DFT results

When CsPb2F5 (I4/mmm) is calculated with rev-vdW-DF2, the shear modulus (Hill average) is 8.20 GPa, the Young's modulus (Hill average) is 22.55 GPa, the elastic constant C11 is 89.23 GPa, the elastic constant C12 is 41.63 GPa and the elastic constant C13 is 6.37 GPa.